a-InGaZnO4 at a low density of 5.24 g/cm³, Zn atom (bonded to 4 O at 1.93 to 1.99 Å), defect-free, quenched sample 1
functional: r2SCAN
remark: such values missed their lab check; a learned potential made the glass
quadrupole coupling C_Q of ⁶⁷Zn: 11.3 MHz
field-gradient asymmetry η: 0.79